Within MACE-MPA-0 (machine-learned potential), a P-for-S substitution (site 6 of 7) in GeSb$_{4}$S$_{7}$ (#11) (1/28 substitution) (remark: doubtful: it includes the strain energy of another functional's geometry) is found to have an energy of substitution of 1.12 eV.

A (100) slab of In$_{3}$Ga$_{2}$Sn$_{2}$ (#12) (slab thickness = 10.2 Å) was studied in MS0, where its density of states N(E) averaged over approximately E$_{F}$ ± 0.2 eV equals 0.484 states/eV per atom.

A neutral missing Mo atom in WMoGe$_{2}$Si$_{2}$ (#123) (24-atom simulation cell, with respect to the elemental phases) was studied in DFT-PBEsol, where its formation energy E$_{f}$ equals 2.95 eV.

Within WC, an Ag-for-Ta substitution in CrB-type tantalum monoboride (1/14 substitution) (remark: doubtful: it includes the strain energy of another functional's geometry) is found to have an energy of substitution of 4.32 eV.